* protonolysis reaction Ga(CH₃)₃ + (CH₃)₂NNH₂ → Ga(CH₃N(CH₃)NH)(CH₃)₂ + CH₄ in the gas phase: ωB97X-D3(BJ) distance between the Ga and C atoms of the reacting bond in the first reactant 1.97 Å, BO_Mayer(Ga–C) of the reacting bond in reactant 1 1.03, q(Ga) (Hirshfeld, reactant 1) 0.52 e, length of the reacting H–N bond in the second reactant 1.01 Å, MBO(H–N) for the reacting bond in the second reactant 0.99